HfO2 (amorphous) on WSe2 (monolayer), O atom (bonded to 3 Hf at 1.99 to 2.18 Å; 3.2 Å from the defect's centre; 6.3 Å into the amorphous HfO2 from the other interface) at an O vacancy (charge +2; 6.4 Å into the amorphous HfO2 from the interface) in a stack by HSE06 ΔSCF on HSE06+D3(BJ) geometries (remark: atoms' shifts narrowly missed their lab check; one small model of the interface; includes a wider rearrangement of the stack; an unsure alignment; atoms move off their sites; the defect has rebonded away from its first site) → O 1s chemical shift from the average binding energy in the bulk-like region of the amorphous HfO2 in the absence of the defect 0.51 eV
Ru(0001) fully covered with fcc-site H, O atom (bonded to S) of intact adsorbed SO2, adsorbed at an areal density of 0.99/nm² by PBEsol ΔSCF on r2SCAN+rVV10 geometries (remark: not checked against measurements; a bond of the surface opens) → O 1s BE shift (after adding the work function of the surface without adsorbates, reference: O attached to S in SO2 vapor) -4.70 eV
pristine aluminum (111) substrate, O atom (in C12H10Co2O6; bonded to C; one of 4 alike) of reacted dicobalt hexacarbonyl tert-butylacetylene (rearranged), adsorbed at an areal density of 0.91/nm² by PBEsol ΔSCF on r2SCAN+rVV10 geometries (remark: not checked against measurements; other products may be lower) → ΔE_B(O 1s) + Φ(adsorbate-free surface), relative to gaseous Co2(CO)6(HC≡CtBu), O bonded to C -2.51 eV
Al2O3 on (0001) Al0.25Ga0.75N, O atom (bonded to 3 Al at 1.78 to 1.90 Å; 2.3 Å from the defect's centre; 3.3 Å into the amorphous Al2O3 from the interface at the N face (000-1) of Al0.25Ga0.75N) at an O vacancy (charge 0; 1.7 Å into the amorphous Al2O3 from the interface at the N face (000-1) of Al0.25Ga0.75N) in a stack by r2SCAN ΔSCF on HSE06 geometries (remark: atoms' shifts narrowly missed their lab check; one small model of the interface; the glass has partly ordered; atoms move off their sites; a bond of the stack has broken) → O 1s chemical shift relative to the same atom in the absence of the defect 0.53 eV
amorphous InGa3Zn2O8 capped with amorphous Al2O3, O atom (bonded to 1 H at 0.99 Å, 1 Al at 1.79 Å and 1 Ga at 2.04 Å; bonded to the added H; 0.8 Å into the amorphous InGa3Zn2O8 from the interface) at interstitial H (charge +1; 1.6 Å into the amorphous InGa3Zn2O8 from the interface) in a stack by r2SCAN ΔSCF on HSE06 geometries (remark: atoms' shifts narrowly missed their lab check; one small model of the interface) → O 1s chemical shift from the average binding energy in the bulk-like region of the amorphous InGa3Zn2O8 in the absence of the defect 1.45 eV
amorphous SiO2 with an orthorhombic Hf0.5Zr0.5O2(100) overlayer, O atom (bonded to 2 Si at 1.65 to 1.86 Å, 1 La at 2.46 Å and 1 Hf at 2.58 Å; bonded to the added La; 0.5 Å into the amorphous SiO2 from the interface) at an O vacancy with 2 La in place of Hf and Zr beside it (charge -2; 0.8 Å into the orthorhombic Hf0.5Zr0.5O2 from the interface) in a stack by HSE06 ΔSCF (remark: atoms' shifts narrowly missed their lab check; one small model of the interface; the alloy is an ordered stand-in) → O 1s chemical shift relative to the same atom in the absence of the defect -1.72 eV
amorphous oxide with a metal composition of In:Ga:Zn = 1:2:1, O atom (of a hydroxyl; neighbours Ga at 2.09 Å (which has 5 O), In at 2.13 Å (6 O), In at 2.48 Å (5 O); H at 0.964 Å; 0.96 Å from the defect) at interstitial H (charge -1; as a hydroxyl; nearest metals Ga at 2.3 Å, Ga at 2.4 Å, In at 2.5 Å, Ga at 2.6 Å and In at 2.9 Å) by r2SCAN ΔSCF (remark: a learned potential made the glass; metals trap two of the electrons, and in HSE06 such forms are almost never as stable as charge +1; includes a lasting rearrangement of the glass; without the cell's charged background, about 0.2 eV higher per unit of positive charge) → O 1s XPS binding energy shift vs. the mean over O atoms in the defect-free film 0.85 eV
amorphous Ga2O3, O atom (neighbours Ga at 1.84 Å (which has 4 O), Ga at 1.86 Å (4 O), Ga at 1.98 Å (3 O); 2.16 Å from the defect) at an O vacancy (charge 0; the missing O was bonded to 3 Ga; nearest metals Ga at 1.4 Å, Ga at 1.6 Å, Ga at 2.3 Å, Ga at 3.1 Å and Ga at 3.6 Å) by LAK ΔSCF on r2SCAN geometries (remark: not checked against measurements; a learned potential made the glass) → O 1s XPS binding energy shift vs. the mean over O atoms in the defect-free film 0.74 eV
indium zinc oxide (amorphous, 1 In per 2 Zn), O atom (neighbours Zn at 1.94 Å (which has 4 O), Zn at 1.95 Å (4 O), Zn at 2.06 Å (4 O), In at 2.07 Å (5 O)), pristine, quenched model 6 by r2SCAN ΔSCF (remark: not checked against measurements; a learned potential made the glass) → O 1s XPS binding energy shift vs. the mean over O atoms in the defect-free film 0.17 eV
amorphous InGaZnO4 capped with amorphous HfO2, O atom (bonded to 1 Ga at 1.91 Å, 2 Zn at 2.02 to 2.16 Å and 1 Sn at 2.15 Å; bonded to the added Sn; 1.7 Å into the amorphous InGaZnO4 from the interface) at Sn on Ga's site (charge +1; 3.3 Å into the amorphous InGaZnO4 from the interface) in a stack by r2SCAN ΔSCF on HSE06 geometries (remark: atoms' shifts narrowly missed their lab check; one small model of the interface; includes a wider rearrangement of the stack) → O 1s chemical shift from the average binding energy in the bulk-like region of the amorphous InGaZnO4 in the absence of the defect 0.35 eV
amorphous oxide with a metal composition of In:Ga:Zn = 1:4:1, O atom (of a hydroxyl; neighbours Ga at 2.08 Å (which has 6 O), In at 2.11 Å (5 O), In at 2.46 Å (5 O); H at 0.969 Å; 0.97 Å from the defect) at interstitial H (charge -1; as a hydroxyl; nearest metals In at 2.4 Å, Ga at 2.5 Å, Ga at 2.7 Å, In at 2.8 Å and In at 2.8 Å) by HSE06 ΔSCF on r2SCAN geometries (remark: a learned potential made the glass; metals trap two of the electrons, and in HSE06 such forms are almost never as stable as charge +1; includes a lasting rearrangement of the glass; without the cell's charged background, about 0.2 eV higher per unit of positive charge) → O 1s XPS binding energy shift vs. the mean over O atoms in the defect-free film 0.90 eV
Al2O3 (amorphous) on Ga2O3(-201) (β phase), O atom (bonded to 2 Al at 1.80 to 1.83 Å and 1 Ga at 1.95 Å; 2.6 Å from the defect's centre; 1.2 Å into the amorphous Al2O3 from the interface) at an O vacancy (charge 0; 0.8 Å into the β-Ga2O3 from the interface) in a stack by PBEsol ΔSCF on HSE06 geometries (remark: atoms' shifts narrowly missed their lab check; one small model of the interface; the glass has partly ordered; includes this model's interface dipole) → E_B shift of O 1s referenced to the mean line in β-Ga2O3 without the defect 0.93 eV, initial-state part of the O 1s shift (relative to the mean line inside the β-Ga2O3 without the defect) 0.57 eV, final-state (screening) part of the O 1s shift (relative to the mean line inside the β-Ga2O3 without the defect) 0.36 eV
indium gallium oxide (amorphous, 1 In per 5 Ga), O atom (neighbours Ga at 1.87 Å (which has 4 O), Ga at 1.90 Å (4 O), Ga at 2.03 Å (4 O); 2.38 Å from the defect) at an O vacancy (charge 0; the missing O was bonded to 1 In and 2 Ga; nearest metals Ga at 1.4 Å, In at 1.7 Å, Ga at 2.6 Å, Ga at 3.5 Å and Ga at 3.5 Å) by HSE06 ΔSCF on r2SCAN geometries (remark: not checked against measurements; a learned potential made the glass; includes a lasting rearrangement of the glass) → O 1s XPS binding energy shift vs. the mean over O atoms in the defect-free film -0.15 eV
hydroxylated monoclinic HfO2(-111), with 2.3 terminal OH and 2.3 bridging OH per nm², O atom (bonded to S; accepting an H bond from O) of intact adsorbed SOCl2, coverage 0.76 per nm² by HSE06 ΔSCF on r2SCAN+rVV10 geometries (remark: not checked against measurements; partly dissociated, with a bond stretched by over 18%; at best metastable, as a reacted form is lower) → O 1s core-level shift (CLS) from the line of O bound to S in gas-phase SOCl2 -2.29 eV
hexagonal lanthanum oxide, substitutional aluminum on the lanthanum site complexed with a hydrogen interstitial, charge -1, atom: O with 1 Al at 1.79 Å and 3 La at 2.54 to 2.65 Å, 1.8 Å from the defect by r2SCAN ΔSCF (remark: such values missed their lab check) → O 1s binding energy shift with respect to the corresponding site in the pristine bulk 0.38 eV, O 1s XPS chemical shift vs. the mean of all oxygen sites in the defect-free crystal 0.51 eV, initial-state term of ΔE_B(O 1s) (defective minus perfect crystal, same site) 0.05 eV, core-hole screening component of the oxygen 1s XPS chemical shift vs. the same crystallographic site in the defect-free crystal 0.33 eV
SiO2 on Si(111), O atom (bonded to 2 Si at 1.61 to 1.62 Å with an angle of 124°; 3.4 Å from the defect's centre; 5.8 Å into the amorphous SiO2 from the interface) at an O vacancy (charge 0; 2.5 Å into the amorphous SiO2 from the interface) in a stack by PBEsol ΔSCF on HSE06 geometries (remark: atoms' shifts narrowly missed their lab check; one small model of the interface) → O 1s chemical shift relative to the same atom in the absence of the defect 0.05 eV, initial-state component of the O 1s CLS vs. the same atom in the defect-free cell 0.07 eV, final-state (screening) contribution to the O 1s binding energy shift relative to the same atom in the defect-free structure -0.02 eV